First-principles data

Calculations on the (V_O + V_Zr) complex in monoclinic O2Zr (charge -2, on the O site with 3 Zr at 2.05 to 2.16 Å, atom: Zr with 7 O at 1.94 to 2.36 Å, 3.9 Å from the defect) with r2SCAN yield a Zr Bader charge q (ground state) of 2.61 e and a defect-induced change in the Bader charge on zirconium of -0.05 e.
Calculations on Zr on Ge's site at the extrinsic stacking fault on (111) in cubic Ge (space group Fd-3m) (net charge 0 e) with r2SCAN (VASP) yield a QTAIM charge of Zr in the site adjacent to the fault plane of 1.4 e, a minimum Zr–Ge separation for the site nearest the fault plane of 2.586 Å, an off-site shift Δr(Zr) at the site closest to the fault of 1.07 Å, a Q_Bader(Zr), far from the fault of 1.4 e, a shortest Zr–Ge bond length far from the fault of 2.574 Å and an off-site shift Δr(Zr) at a site remote from the fault of 0.94 Å.
With r2SCAN, we obtain for the (C_O + Si_Hf) complex in monoclinic HfO4Zr (space group Pc) (polar o-phase, (001) planes stacked Hf/Zr/Hf/Zr, q = -2, O site with 2 × d(Hf–O) of 2.13–2.25 Å and 2 × d(Zr–O) of 2.13–2.26 Å) a Bader partial charge q on one zirconium atom lying 2.8 Å from the defect center of 2.52 e, a Bader partial charge q on one hafnium atom lying 2.8 Å from the defect center of 2.54 e, a Bader partial charge q on one oxygen atom lying 3.0 Å from the defect center of -1.29 e, a Bader partial charge q on one oxygen atom lying 3.1 Å from the defect center of -1.31 e, a Bader partial charge q on one oxygen atom lying 3.2 Å from the defect center of -1.36 e and a Bader partial charge q on one oxygen atom lying 3.4 Å from the defect center of -1.35 e.
With r2SCAN on r2SCAN+rVV10 geometries, we obtain for a Zr atom (in C7H13N2Zr; bonded to 2 N and 5 C, and to O of the surface) of the adsorbed product of the step O-Zr(C5H5)(NMe2)2* + NH3 → O-Zr(C5H5)(NH2)(NMe2)* + HNMe2 (earlier: ZrCp(NMe2)3 binds at O-H and loses NMe2 as HNMe2) on α-cristobalite SiO2 (101) with silanol number α_OH = 4.9 nm⁻² (single silanols) (adsorption density 0.61 nm⁻²) (remark: the product may have lower forms) a ground-state QTAIM charge of Zr of 2.36 e, a Bader charge of Zr with the core hole (hole charge included) of 2.28 e and a change in adsorbate Bader electron population from the ground state to the core-hole state (overestimates electron transfer) of 0.21.
Calculations on a Zr atom (in C6H18N3Zr; bonded to 3 N, and to 2 O of the surface) of the adsorbed product of the step O-H* + Zr(NMe2)4 → O-Zr(NMe2)3* + HNMe2 on hydroxylated m-HfO2(-111) with terminal and bridging OH coverages of 2.3 and 2.3 nm⁻² (adsorption density 0.76 nm⁻²) with r2SCAN on r2SCAN+rVV10 geometries (remark: the product may have lower forms) yield a ground-state QTAIM charge of Zr of 2.43 e, a Bader charge of Zr with the core hole (hole charge included) of 2.37 e and a change in adsorbate Bader electron population from the ground state to the core-hole state (overestimates electron transfer) of 0.39.
With r2SCAN, we obtain for Zr on W's site at the coherent twin boundary on (112) in W (space group Im-3m) a QTAIM charge of Zr in the site adjacent to the fault plane of 1.35 e, a nearest-neighbour distance of Zr at the site closest to the fault plane of 2.8 Å, a Q_Bader(Zr), far from the fault of 1.30 e, a Zr nearest-neighbour distance far from the fault plane of 2.789 Å and a relaxation volume at a bulk-like site far from the fault plane of 4.3 Å³.
With r2SCAN, we obtain for ZrN (space group Fm-3m) a Bader charge of Zr (on the site beside 6 N) of 1.97 e and a Bader charge of N (on the site beside 6 Zr) of -1.97 e.
With r2SCAN+rVV10, we obtain for one Zr adatom on unsupported graphene with a double vacancy whose 4 dangling bonds are each capped by one H (adatom at its binding site) a Bader effective charge of Zr, positive for electron loss of 1.78 e, a Hirshfeld spin moment of Zr of 0.00 Bohr magnetons, a net spin moment of 0 Bohr magnetons, a distance of closest approach between Zr and H atoms of 2.22 Å and a distance of closest approach between Zr and C atoms of 2.24 Å.